Within a search for surface states (r²SCAN), MgCdGe2P4 (I-4) (remark: may differ on a face or cut of like energy) is found to have a calculated extension of empty surface states into the gap from the conduction band edge of 0.70 eV, a calculated extent of occupied surface states into the band gap of 0.00 eV and a calculated total extent of surface states into the band gap of 0.70 eV.

AlFe₂O₆ (P321) (element: Fe) was studied in r²SCAN, contact part, where its Fe contact hyperfine field Bc equals 16.8 T.

AlCdSbS (Cc) was studied in r²SCAN+rVV10, where its enthalpy of formation equals -0.53 eV per atom.

Within r2SCAN, a (101̄)-oriented surface of Sn₈Be₈SbAs₁₂P₃ (C2) is found to have a surface energy γ of 0.83 J/m².